* (In, Nb) co-doped BaTiO3 perovskite (1 In and 1 Nb on Ti sites per 8 f.u.), minimum-energy configuration among those sampled, fully optimized, Cm symmetry, a ≤ b ≤ c in pseudocubic notation: PBEsol on r2SCAN+rVV10 geometries (remark: not checked against measurements) mean Born effective charge of O along a -2.94 e, mean Born effective charge of O along b -2.94 e, mean Born effective charge of O along c -2.79 e
* Ruddlesden-Popper-type Ba4Ti3O10, (001) film, -2% biaxial strain, Fmm2, axes of the ideal Ruddlesden-Popper cell with a ≤ b: PBEsol on r2SCAN+rVV10 geometries (remark: not checked against measurements) mean Born effective charge of O along a -3.24 e, mean Born effective charge of O along b -3.24 e, mean Born effective charge of O along c -2.88 e